Simulation summary

Calculations on the CH3C(O)CHCCH2 adsorbate on the Al/Ir-terminated IrAl(110) facet with rev-vdW-DF2 yield a nearest-neighbour C_ads–Ir_surf distance of 2.05 Å, a nearest-neighbour O_ads–Al_surf distance of 1.83 Å, a largest C-C bond length inside the adsorbate of 1.50 Å and a length of the C–O bond in the adsorbed state of 1.29 Å. Calculations on an O atom (bonded to 2 Ga and 1 Zn; 3.73 Å from the defect) at interstitial H (charge -1; as a hydroxyl; nearest metals Ga at 2.5 Å, In at 2.8 Å, Zn at 3.1 Å, Ga at 3.2 Å and Zn at 5.4 Å) in amorphous InGaZnO4 of low density (5.24 g/cm³) with LAK on r²SCAN geometries (remark: such values missed their lab check; a learned potential made the glass; it may ionize in a larger cell; metals trap two of the electrons, and in HSE06 such forms are almost never as stable as charge +1; includes a lasting rearrangement of the glass) yield a ¹⁷O C_Q of 4.95 MHz. Calculations on the reaction Hf(NMe2)4 → C8H23HfN4* + H* (by C-H scission; Hf(NMe2)4 = tetrakis(dimethylamido)hafnium) on clean Pt(111) (1.07 nm² supercell) with r²SCAN+rVV10 (remark: its electronic state is in doubt) yield a Bader charge of the reacting C atom at the transition state of 0.57 e and a Bader charge of the reacting H atom at the transition state of -0.01 e. With LDA on r²SCAN+rVV10 geometries, we obtain for Ge replacing Al at the 180° (10-10) DW in wurtzite-phase AlN (inversion boundary IDB* with zigzag structure, defect with q = +1, periodic wall area 185 Å² per defect, wall moved without bending) (remark: not checked against measurements) a clean-wall barrier for an equal wall area of 5.791 eV. Calculations on a Hf atom (in Cl3Hf; bonded to 3 Cl, and to 2 O of the surface) of the adsorbed product of the step O-H* + HfCl4 → O-HfCl3* + HCl on GaAs(110), with one OH on each top Ga and one H on each top As (coverage 0.74 per nm²) with PBEsol ΔSCF on r²SCAN+rVV10 geometries (remark: not checked against measurements; the surface is metastable, as it has a lower form; the product may have lower forms; less sure for a transition metal in a compound) yield a Hf 4f7/2 BE shift from Hf with 4 bonded Cl neighbors in HfCl4 vapor of -2.93 eV. With r²SCAN + harmonic transition-state theory, we obtain for hydrogen diffusing interstitially in RhSi (space group Pnma, no. 62) (slowest diffusion direction, almost isotropic, tunneling neglected) (remark: not checked against measurements) a common logarithm of the diffusion constant in m² s⁻¹ at 100 °C of -12.4, a common logarithm of the diffusion constant in m² s⁻¹ at 400 °C of -9.6, a common logarithm of the diffusion constant in m² s⁻¹ at 800 °C of -8.4, an apparent activation energy of the diffusion coefficient at 400 °C of 0.45 eV and a common logarithm of the diffusion frequency factor D₀ in m²/s at 400 °C of -6.3. With HSE, we obtain for the B_{i} defect in B-O5Ta2 (remark: a lower state may be missing; the host's gap is unsure; this method missed its lab check) a triple donor level (3+/2+) above E_v of 4.16 eV and a triple donor level (3+/2+) below E_c of 0.60 eV. With HSE06 ΔSCF on r²SCAN+rVV10 geometries, we obtain for a Cl atom (bonded to Mo; accepting an H bond from O) of intact adsorbed MoOCl4 on hydroxyl-terminated α-Al2O3(0001) at a bridging OH coverage of 15.3 nm⁻² (areal coverage of 0.73 per square nanometer) (remark: not checked against measurements; a bond of the surface opens; less sure, as electrons probably drifted into a level that the hole pulls down) a Cl 2p3/2 CLS vs. Mo-bonded Cl in gas-phase MoOCl4 of -3.46 eV. Calculations on an O atom (bonded to 2 In and 1 Ga; 3.92 Å from the defect) at an O vacancy (charge +2; the missing O was bonded to 3 In; nearest metals In at 2.3 Å, In at 2.4 Å, In at 2.5 Å, In at 2.8 Å and Ga at 3.7 Å) in non-crystalline In-Ga oxide of metal composition In:Ga = 3:1 with r²SCAN (remark: such values missed their lab check; a learned potential made the glass) yield a ¹⁷O C_Q of -4.10 MHz and an asymmetry η_Q of the quadrupole coupling tensor of 0.75. Calculations on the Cl_{i} defect in sinoite (N2OSi2) with DD-RSH-CAM (remark: a lower state may be missing; this method missed its lab check) yield a most positive stable charge state of 1 e and a q_min (lowest stable charge state) of -1 e. Calculations on an 8-layer stack of H-MoTe2 in AbA BcB CaC AbA BcB CaC AbA BcB stacking (sites labeled bottom to top, uppercase for anions and lowercase for cations) with optB86b-vdW (remark: not checked against measurements) yield an average electrostatic potential at the atoms of layer 2 relative to those of layer 1 (layers numbered from the bottom) of -46.4 mV, an average electrostatic potential at the atoms of layer 3 relative to those of layer 2 (layers numbered from the bottom) of -56.6 mV, an average electrostatic potential at the atoms of layer 4 relative to those of layer 3 (layers numbered from the bottom) of -56.4 mV, an average electrostatic potential at the atoms of layer 5 relative to those of layer 4 (layers numbered from the bottom) of -56.2 mV, an average electrostatic potential at the atoms of layer 6 relative to those of layer 5 (layers numbered from the bottom) of -56.2 mV and an average electrostatic potential at the atoms of layer 7 relative to those of layer 6 (layers numbered from the bottom) of -56.4 mV. Calculations on polar orthorhombic (Pca21) ZrO2 with Sr on 3.12% of the cation sites and compensating vacancies on 1.56% of the O sites (on a (111) polar-phase template at +1% epitaxial strain, in its own energetically favored orientation, one Zr31SrO63 quasirandom configuration) with r²SCAN (remark: not checked against measurements) yield a smallest of the three pseudocubic lattice parameters of 5.097 Å, a second-longest pseudocubic lattice parameter of 5.136 Å and a length of the longest pseudocubic cell edge of 5.320 Å. Calculations on polar orthorhombic (space group No. 29) HfO2 co-substituted with Al (6.25% of cation sites) and Sc (6.25% of cation sites) plus compensating O-site vacancies (3.12% of O sites) (unstressed, one Hf28Al2Sc2O62 special quasi-random structure, single-domain, long axis labelled 1, positive 3 along the polarization relative to the fluorite parent phase) with LDA (remark: not checked against measurements; the polar phase is strongly distorted; uncertain, as one strain is very soft) yield a d31 of 3.8 pm/V, a d32 of -3.9 pm/V, a d15 of 1.5 pm/V and a d24 of 23.9 pm/V. Calculations on interstitial O in amorphous In-Ga-Zn oxide (In:Ga:Zn = 2:3:1) (at a site where it rests at charge 0 as a peroxide ion, with O bonded to Ga at 1.94 Å, In at 2.12 Å, and O bonded to Ga at 2.00 Å, In at 2.61 Å, Fermi level at the conduction band minimum, against ½O2) with DD-PBE0 (remark: a learned potential made the glass; not checked against measurements, and a related check on crystals missed; a single hole may be bound too weakly; one site in one model; includes a lasting rearrangement of the glass) yield a ΔE_f (charge -1) of -0.36 eV. Calculations on a single Ru adatom on two layers of pseudomorphic W on Mo(110) with RPBE (remark: not checked against measurements; the added element's arrangement is assumed) yield an activation energy for adatom hopping along the easiest direction of 0.814 eV. With ωB97M-V/SMD//B3LYP-D4 with no outer waters, we obtain for [Cu(C3H6NO2)(H2O)](aq) (distorted T-shaped, singlet, ligand bound by 1 amine N and 1 carboxyl O; ligand, in any protonation state: L-alaninate) a Cu–N(amine) Wiberg bond index of 0.25, a Cu–O(carboxy) WBI of 0.07 and a Cu–O(water) Wiberg bond order of 0.18.